Calculated properties

According to PBEsol, cubic H<sub>6</sub>LiNa<sub>2</sub>V (Fm-3m, No. 225) has an elastic constant C44 of 27.74 GPa, a largest spin moment on one atom of 1.732 μB, a Poisson's ratio (Hill average) of 0.203, a longitudinal speed of sound in a polycrystal of 6.317 km/s, a transverse speed of sound in a polycrystal of 3.855 km/s and an elastic Debye temperature of 587.0 K.
At the PBEsol level, cubic CoGaRuZr (F-43m, No. 216) shows an elastic constant C44 of 91.44 GPa, a Poisson's ratio (Hill average) of 0.306, a longitudinal speed of sound in a polycrystal of 5.847 km/s, a transverse speed of sound in a polycrystal of 3.091 km/s and an elastic Debye temperature of 424.4 K.